Computed values

aqueous reaction HF + Si(OH)3(OSiF2(OSi(OH)3)) → Si(OH)4 + Si(OH)3(OSiF3), undissociated molecules at 1 mol/L in pure water, no explicit solvent; ωB97M-V/C-PCM//B3LYP-D4 (remark: checked against only a few measurements); ΔG of reaction (25 °C) -12.8 kJ mol⁻¹
the aqueous reaction HF + Zr(OH)3(OSi(OH)3) → SiF(OH)3 + Zr(OH)4, undissociated molecules at 1 mol/L in pure water, no explicit solvent; PBE0-D3(BJ)/SMD//B3LYP-D4 (remark: checked against only a few measurements; the continuum hydrates HF too weakly); ΔG of reaction (25 °C) -19.5 kJ mol⁻¹
the aqueous reaction HBr + InCl2(PH2)(H2O) → PH3 + InBrCl2(H2O), undissociated molecules at 1 mol/L in pure water, no explicit solvent; DLPNO-CCSD(T)/CBS//B3LYP-D4 plus ωB97M-V/SMD solvation (remark: checked against only a few measurements); ΔG of reaction (25 °C) -65.2 kJ mol⁻¹
process CH3C(O)OOH + GeH(GeH3)3 → CH3COOH + GeH(GeH3)2(OGeH3) in the aqueous phase, undissociated molecules at 1 mol/L in pure water, no explicit solvent; r2SCAN-D4/SMD//B3LYP-D4 (remark: checked against only a few measurements); ΔG of reaction (25 °C) -322.8 kJ mol⁻¹
process HCl + Ge(OH)3(OSiH3) → SiH3(OH) + GeCl(OH)3 in the aqueous phase, undissociated molecules at 1 mol/L in pure water, no explicit solvent; r2SCAN-D4/SMD//B3LYP-D4 (remark: checked against only a few measurements); ΔG of reaction (25 °C) -28.1 kJ mol⁻¹
conversion of H2O + Ti(OH)3(OHf(OH)3) to Hf(OH)4 + Ti(OH)4 in water, undissociated molecules at 1 mol/L in pure water, no explicit solvent; LC-ωPBE-D3(BJ)/SMD//B3LYP-D4 (remark: checked against only a few measurements); ΔG of reaction (25 °C) 14.1 kJ mol⁻¹
process H2O2 + GeH(SiH3)3 → H2O + GeH(SiH3)2(OSiH3) in the aqueous phase, undissociated molecules at 1 mol/L in pure water, no explicit solvent; r2SCAN-D4/SMD//B3LYP-D4 (remark: checked against only a few measurements); ΔG of reaction (25 °C) -400.3 kJ mol⁻¹
the aqueous reaction HCl + [Si(OH)3(OGa(OH)3)]⁻ → Si(OH)4 + [GaCl(OH)3]⁻, undissociated molecules at 1 mol/L in pure water, no explicit solvent; ωB97M-V/C-PCM//B3LYP-D4 (remark: checked against only a few measurements); ΔG of reaction (25 °C) -56.0 kJ mol⁻¹
the aqueous reaction HF + SiF3(OSiF3) → SiF4 + SiF3(OH), undissociated molecules at 1 mol/L in pure water, no explicit solvent; PBE0-D3(BJ)/SMD//B3LYP-D4 (remark: checked against only a few measurements; the continuum hydrates HF too weakly); ΔG of reaction (25 °C) -25.4 kJ mol⁻¹
process H2O2 + SiH(GeH3)(SiH3)2 → H2O + SiH(GeH3)(SiH3)(OSiH3) in the aqueous phase, undissociated molecules at 1 mol/L in pure water, no explicit solvent; DLPNO-CCSD(T)/CBS//B3LYP-D4 plus ωB97M-V/SMD solvation (remark: checked against only a few measurements); ΔG of reaction (25 °C) -487.8 kJ mol⁻¹
the aqueous reaction HCl + Al(OH)2(NHAl(OH)2(H2O))(H2O) → Al(OH)2(NH2)(H2O) + AlCl(OH)2(H2O), undissociated molecules at 1 mol/L in pure water, no explicit solvent; ωB97M-V/SMD//B3LYP-D4 (remark: checked against only a few measurements); ΔG of reaction (25 °C) -73.2 kJ mol⁻¹; Δ_rE (electronic) -65.8 kJ mol⁻¹
process HF + Ge(OH)(GeH3)3 → H2O + GeF(GeH3)3 in the aqueous phase, undissociated molecules at 1 mol/L in pure water, no explicit solvent; PBE0-D3(BJ)/SMD//B3LYP-D4 (remark: checked against only a few measurements; the continuum hydrates HF too weakly); ΔG of reaction (25 °C) -30.2 kJ mol⁻¹
process SiH2F2 + H2O2 → H2O + SiHF2(OH) in the aqueous phase, undissociated molecules at 1 mol/L in pure water, no explicit solvent; DLPNO-CCSD(T)/CBS//B3LYP-D4 plus ωB97M-V/SMD solvation (remark: checked against only a few measurements); ΔG of reaction (25 °C) -465.8 kJ mol⁻¹
process H3PO4 + GeH2(OH)(SiH3) → H2O + P(O)(OH)2(OGeH2SiH3) in the aqueous phase, undissociated molecules at 1 mol/L in pure water, no explicit solvent; ωB97M-V/C-PCM//B3LYP-D4 (remark: checked against only a few measurements); ΔG of reaction (25 °C) -11.0 kJ mol⁻¹
the aqueous reaction HF + Si(OH)(GeH3)(SiH3)2 → SiF(OH)(GeH3)(SiH3) + SiH4, undissociated molecules at 1 mol/L in pure water, no explicit solvent; r2SCAN-D4/SMD//B3LYP-D4 (remark: checked against only a few measurements; the continuum hydrates HF too weakly); ΔG of reaction (25 °C) -128.3 kJ mol⁻¹
solution-phase reaction HCl + Sc(OH)2(NHSc(OH)2(H2O))(H2O) → Sc(OH)2(NH2)(H2O) + ScCl(OH)2(H2O) (H2O solvent), undissociated molecules at 1 mol/L in pure water, no explicit solvent; DLPNO-CCSD(T)/CBS//B3LYP-D4 plus ωB97M-V/SMD solvation (remark: checked against only a few measurements); ΔG of reaction (25 °C) -119.0 kJ mol⁻¹
conversion of HCl + Sn(OH)3(NHSn(OH)3) to Sn(OH)3(NH2) + SnCl(OH)3 in water, undissociated molecules at 1 mol/L in pure water, no explicit solvent; ωB97M-V/SMD//B3LYP-D4 (remark: checked against only a few measurements); ΔG of reaction (25 °C) -72.8 kJ mol⁻¹; Δ_rE (electronic) -65.6 kJ mol⁻¹
the aqueous reaction CH3C(O)OOH + SiH2F2 → CH3COOH + SiHF2(OH), undissociated molecules at 1 mol/L in pure water, no explicit solvent; PBE0-D3(BJ)/SMD//B3LYP-D4 (remark: checked against only a few measurements); ΔG of reaction (25 °C) -449.0 kJ mol⁻¹
formation of Si(OH)3(OP(O)(OH)2) and NH3 from Si(OH)3(NH2) and H3PO4 in water, undissociated molecules at 1 mol/L in pure water, no explicit solvent; LC-ωPBE-D3(BJ)/SMD//B3LYP-D4 (remark: checked against only a few measurements); ΔG of reaction (25 °C) -35.6 kJ mol⁻¹
the aqueous reaction HF + Si(SiH3)2(OSiH3)2 → SiF(SiH3)(OSiH3)2 + SiH4, undissociated molecules at 1 mol/L in pure water, no explicit solvent; PBE0-D3(BJ)/SMD//B3LYP-D4 (remark: checked against only a few measurements; the continuum hydrates HF too weakly); ΔG of reaction (25 °C) -139.7 kJ mol⁻¹
process H2O + SiH(OH)2(SiH3) → Si(OH)3(SiH3) + H2 in the aqueous phase, undissociated molecules at 1 mol/L in pure water, no explicit solvent; r2SCAN-D4/SMD//B3LYP-D4 (remark: checked against only a few measurements); ΔG of reaction (25 °C) -98.3 kJ mol⁻¹
aqueous reaction HF + [Si(OH)3(OIn(OH)3)]⁻ → Si(OH)4 + [InF(OH)3]⁻, undissociated molecules at 1 mol/L in pure water, no explicit solvent; ωB97M-V/C-PCM//B3LYP-D4 (remark: checked against only a few measurements; continuum solvation is poor at so high a charge); ΔG of reaction (25 °C) -27.0 kJ mol⁻¹
process H2O + SiH(OH)3 → Si(OH)4 + H2 in the aqueous phase, undissociated molecules at 1 mol/L in pure water, no explicit solvent; DLPNO-CCSD(T)/CBS//B3LYP-D4 plus ωB97M-V/SMD solvation (remark: checked against only a few measurements); ΔG of reaction (25 °C) -87.6 kJ mol⁻¹
process Si(OH)2(NH2)(NHSiH3) + H2O → SiH3(NH2) + Si(OH)3(NH2) in the aqueous phase, undissociated molecules at 1 mol/L in pure water, no explicit solvent; DLPNO-CCSD(T)/CBS//B3LYP-D4 plus ωB97M-V/SMD solvation (remark: checked against only a few measurements); ΔG of reaction (25 °C) -36.9 kJ mol⁻¹
process HBr + GaCl2(SbH2)(H2O) → GaBrCl2(H2O) + SbH3 in the aqueous phase, undissociated molecules at 1 mol/L in pure water, no explicit solvent; PBE0-D3(BJ)/SMD//B3LYP-D4 (remark: checked against only a few measurements); ΔG of reaction (25 °C) -48.6 kJ mol⁻¹
reaction of H3PO4 with Si(OH)3(OP(O)(OH)2) in aqueous solution to form P(O)(OH)2(OP(O)(OH)2) and Si(OH)4, undissociated molecules at 1 mol/L in pure water, no explicit solvent; ωB97M-V/SMD//B3LYP-D4 (remark: checked against only a few measurements); ΔG of reaction (25 °C) 20.3 kJ mol⁻¹; Δ_rE (electronic) 22.9 kJ mol⁻¹
Si(CH3)3(NHSiH3)(aq) + H3PO4(aq) → Si(CH3)3(OP(O)(OH)2)(aq) + SiH3(NH2)(aq), undissociated molecules at 1 mol/L in pure water, no explicit solvent; ωB97M-V/C-PCM//B3LYP-D4 (remark: checked against only a few measurements); ΔG of reaction (25 °C) -50.7 kJ mol⁻¹
process NH3 + SiBr(SiH3)3 → HBr + Si(NH2)(SiH3)3 in the aqueous phase, undissociated molecules at 1 mol/L in pure water, no explicit solvent; PBE0-D3(BJ)/SMD//B3LYP-D4 (remark: checked against only a few measurements); ΔG of reaction (25 °C) 65.3 kJ mol⁻¹
the aqueous reaction H2O + Si(GeH3)4 → Si(OH)(GeH3)3 + GeH4, undissociated molecules at 1 mol/L in pure water, no explicit solvent; DLPNO-CCSD(T)/CBS//B3LYP-D4 plus ωB97M-V/SMD solvation (remark: checked against only a few measurements); ΔG of reaction (25 °C) -34.1 kJ mol⁻¹
process H2O + SiF(OH)2(SiH3) → SiF(OH)3 + SiH4 in the aqueous phase, undissociated molecules at 1 mol/L in pure water, no explicit solvent; ωB97M-V/C-PCM//B3LYP-D4 (remark: checked against only a few measurements); ΔG of reaction (25 °C) -132.2 kJ mol⁻¹
process H2O + SiF(OH)(SiH3)2 → SiF(OH)2(SiH3) + SiH4 in the aqueous phase, undissociated molecules at 1 mol/L in pure water, no explicit solvent; ωB97M-V/SMD//B3LYP-D4 (remark: checked against only a few measurements); ΔG of reaction (25 °C) -129.8 kJ mol⁻¹; Δ_rE (electronic) -114.5 kJ mol⁻¹
process HF + Si(SiH3)(OSiH3)3 → SiF(SiH3)(OSiH3)2 + SiH3(OH) in the aqueous phase, undissociated molecules at 1 mol/L in pure water, no explicit solvent; DLPNO-CCSD(T)/CBS//B3LYP-D4 plus ωB97M-V/SMD solvation (remark: checked against only a few measurements; the continuum hydrates HF too weakly); ΔG of reaction (25 °C) -25.4 kJ mol⁻¹